Simulation summary

| compound | symmetry | theory | result |
|---|---|---|---|
| TiTaCu₂ | #47 | PET-OMAD-S (machine-learned potential) | polycrystalline shear modulus in the Voigt-Reuss-Hill approximation 52.35 GPa; Young's modulus (Voigt–Reuss–Hill average) 140.6 GPa; VRH Poisson's ratio 0.343; speed of sound (longitudinal, polycrystalline) 4.567 km s⁻¹; speed of sound (shear waves, polycrystal) 2.232 km s⁻¹; Debye temperature derived from elastic moduli 309.3 K |
| VHfTaC₃ | #164 | PET-OMAD-S (machine-learned potential) | polycrystalline shear modulus in the Voigt-Reuss-Hill approximation 180.9 GPa; Young's modulus (Voigt–Reuss–Hill average) 445.0 GPa; stiffness matrix element C11 506.6 GPa; stiffness matrix element C12 143.6 GPa; stiffness matrix element C13 175.2 GPa; stiffness matrix element C33 469.0 GPa |
| Nb8CuAg3 | I4mm | PET-OMAD-S (machine-learned potential) | polycrystalline shear modulus in the Voigt-Reuss-Hill approximation 37.20 GPa; Young's modulus (Voigt–Reuss–Hill average) 103.2 GPa; highest zone-center phonon frequency of the computed cell 217.0 cm⁻¹; excess enthalpy over a mechanical mixture of P4/nmm Nb₂Cu and P4/nmm Nb₂Ag 11.98 meV/atom; VRH Poisson's ratio 0.387; speed of sound (longitudinal, polycrystalline) 4.672 km s⁻¹ |
| InAsS3Se | P1 | DFT (PBEsol) | polycrystalline shear modulus in the Voigt-Reuss-Hill approximation 10.10 GPa; Young's modulus (Voigt–Reuss–Hill average) 25.64 GPa; VRH Poisson's ratio 0.270; speed of sound (longitudinal, polycrystalline) 2.861 km s⁻¹; speed of sound (shear waves, polycrystal) 1.607 km s⁻¹ |
| MgCd₂ZnS₂O₂ | #6 | PBE0-1/3 | polycrystalline shear modulus in the Voigt-Reuss-Hill approximation 23.60 GPa; Young's modulus (Voigt–Reuss–Hill average) 64.99 GPa; highest zone-center phonon frequency of the computed cell 567.3 cm⁻¹; excess enthalpy over a mechanical mixture of Pm MgCd₂ZnO₄ and Pm MgCd₂ZnS₄ 6.892 meV/atom; VRH Poisson's ratio 0.377; speed of sound (longitudinal, polycrystalline) 5.012 km s⁻¹ |
| RuCoAl₂ | #65 | MACE-MPA-0 (machine-learned potential) | polycrystalline shear modulus in the Voigt-Reuss-Hill approximation 119.2 GPa; Young's modulus (Voigt–Reuss–Hill average) 295.2 GPa; VRH Poisson's ratio 0.238; speed of sound (longitudinal, polycrystalline) 7.044 km s⁻¹; speed of sound (shear waves, polycrystal) 4.129 km s⁻¹; Debye temperature derived from elastic moduli 584.1 K |
| AgCaScF6 | P3 | PET-MAD-S 1.6 (machine-learned potential) | polycrystalline shear modulus in the Voigt-Reuss-Hill approximation 41.66 GPa; Young's modulus (Voigt–Reuss–Hill average) 110.5 GPa; stiffness matrix element C11 149.8 GPa; stiffness matrix element C12 75.79 GPa; stiffness matrix element C13 85.85 GPa; stiffness matrix element C33 162.9 GPa |
| Mg₃TiPd₄ | #123 | PET-OMat-S (machine-learned potential) | polycrystalline shear modulus in the Voigt-Reuss-Hill approximation 28.03 GPa; Young's modulus (Voigt–Reuss–Hill average) 76.66 GPa; stiffness matrix element C11 108.2 GPa; stiffness matrix element C12 89.10 GPa; stiffness matrix element C13 90.69 GPa; stiffness matrix element C33 111.1 GPa |